| compound | space group | method | formation energy [eV/atom] | measured |
|---|---|---|---|---|
| beryllium orthosilicate | R-3, #148 | HSE06 | -2.90 | formation enthalpy = -2145.6 kJ/mol, or -3.1768 eV/atom (phenakite, 298.15 K) |
| ScW$_2$Mo | P4/nmm, #129 | PBEsol | 0.01 | - |